DFT results

At the r2SCAN on HSE06 geometries level, the (C_O + B_Si) complex in α-quartz silicon(IV) oxide (charge -1, spin 1, about C1 symmetry, nucleus: O with 2 Si at 1.60 to 1.63 Å, 2.78 Å from the atom with the most spin) (remark: in a test radical the isotropic part was over 25% off the all-electron value) shows an isotropic ¹⁷O hyperfine coupling a of -15.1 MHz and an axial ¹⁷O hyperfine coupling b (A∥ = a + 2b) of -2.07 MHz.

At the hybrid DFT (HSE06) level, the (V_Zr + V_O) complex in HfZrO₄ (hafnium zirconate) (space group Pc, No. 7) (polar orthorhombic phase, Hf and Zr in alternate (001) planes, charge -3, spin 1/2, on the O site with 1 Hf and 2 Zr at a mean 2.11 Å, about C1 symmetry, nucleus: O with 1 Zr at 1.92 Å and 1 Hf at 2.00 Å, 4.85 Å from the atom with the most spin) shows an isotropic ¹⁷O hyperfine coupling a of -9.36 MHz, an axial ¹⁷O hyperfine coupling b (A∥ = a + 2b) of -1.35 MHz, a quadrupole coupling eQVzz/h of ¹⁷O of -0.90 MHz, a field-gradient asymmetry η of 0.65, a net spin on the atom (in its Voronoi cell) of 0.035 electrons and a net s spin on the atom (in its PAW sphere) of 0.001 electrons.

At the hybrid DFT (HSE06) level, a vacancy of O next to a vacancy of Zr in monoclinic ZrO2 (space group P21/c) (charge -1, spin 1/2, on the O site with 3 Zr at a mean 2.09 Å, about C1 symmetry, nucleus: O with 2 Zr at 2.15 to 2.22 Å, with the most spin) (remark: this charge is never the stable one) shows an isotropic ¹⁷O hyperfine coupling a of -42.6 MHz, an axial ¹⁷O hyperfine coupling b (A∥ = a + 2b) of -130 MHz, a quadrupole coupling eQVzz/h of ¹⁷O of -15.4 MHz, a field-gradient asymmetry η of 0.08, a net spin on the atom (in its Voronoi cell) of 0.896 electrons and a net s spin on the atom (in its PAW sphere) of 0.012 electrons.

According to r2SCAN on HSE06 geometries, interstitial Fe in monoclinic HfO2 (space group P21/c) (charge -1, spin 1/2, about C1 symmetry, nucleus: O with 1 Fe at 2.02 Å and 3 Hf at 2.11 to 2.15 Å, 2.02 Å from the atom with the most spin) (remark: in a test radical the isotropic part was over 25% off the all-electron value) has an isotropic ¹⁷O hyperfine coupling a of -12.0 MHz and an axial ¹⁷O hyperfine coupling b (A∥ = a + 2b) of -2.42 MHz.

At the hybrid DFT (HSE06) level, the (N_O + N_O) complex in α-aluminum(III) oxide (space group R3̄c, No. 167) (charge -1, spin 1/2, about C1 symmetry, nucleus: O with 4 Al at 1.86 to 1.99 Å, 2.74 Å from the atom with the most spin) shows an isotropic ¹⁷O hyperfine coupling a of -10.3 MHz, an axial ¹⁷O hyperfine coupling b (A∥ = a + 2b) of -4.02 MHz, a quadrupole coupling eQVzz/h of ¹⁷O of 2.40 MHz, a field-gradient asymmetry η of 0.51, a net spin on the atom (in its Voronoi cell) of 0.024 electrons and a net s spin on the atom (in its PAW sphere) of 0.001 electrons.

At the PBEsol on HSE06 geometries level, Ag_Zn in wurtzite zinc monoxide (space group P6₃mc, No. 186) (charge +1, spin 1, about Cs symmetry, nucleus: O with 4 Zn at 1.95 to 1.98 Å, 5.1 Å from the atom with the most spin, mean of 2 alike) shows an isotropic ¹⁷O hyperfine coupling a of -0.90 MHz, an axial ¹⁷O hyperfine coupling b (A∥ = a + 2b) of -1.89 MHz, a quadrupole coupling eQVzz/h of ¹⁷O of -0.47 MHz and a net spin on the atom (in its Voronoi cell) of 0.024 electrons.

At the PBEsol on HSE06 geometries level, the (N_O + N_O) complex in InGaZnO₄ (indium gallium zinc oxide) (space group P2/m, No. 10) (Ga and Zn ordered in rows, charge +3, spin 1/2, on the O site with 2 Ga and 2 Zn at a mean 1.99 Å and the O site with 1 Ga and 3 In at a mean 2.15 Å, about Cs symmetry, nucleus: O with 2 Ga at 1.83 to 1.89 Å and 2 Zn at 2.12 to 2.13 Å, 4.02 Å from the atom with the most spin) shows an isotropic ¹⁷O hyperfine coupling a of -3.40 MHz, an axial ¹⁷O hyperfine coupling b (A∥ = a + 2b) of -3.24 MHz, a quadrupole coupling eQVzz/h of ¹⁷O of -2.65 MHz and a net spin on the atom (in its Voronoi cell) of 0.018 electrons.